* reaction Mo(CH2CHCH2)Cp(CO)2* → MoCp(CO)2* + CH2CHCH2* on Mo(110) precovered with 1.7 (Cp) per nm², 1.75 nm² surface supercell: rev-vdW-DF2 (remark: this method missed its lab check on clean surfaces' barriers; no saddle, as the path falls straight to the products) energy of the proposed path's top relative to the gas-phase reactant -5.01 eV